First-principles data

Within PBEsol ΔSCF on r2SCAN+rVV10 geometries, a surface Ru atom (bonded to H and 9 Ru; level with the adsorbate-free surface's top heavy atom) beside reacted Ta(NMe2)5 (split into C8H24N4Ta (on Ru) and C2H6N (on Ru)) on adsorbate-free Ru(0001) (at a coverage of 0.99/nm²) (remark: its lab check passed, but had no case like this; other products may be lower) is found to have a BE(Ru 3d5/2) relative to the Fermi edge with single-line experimental calibration of 279.72 eV and a Ru 3d5/2 binding energy shift relative to the substrate peak of -0.27 eV.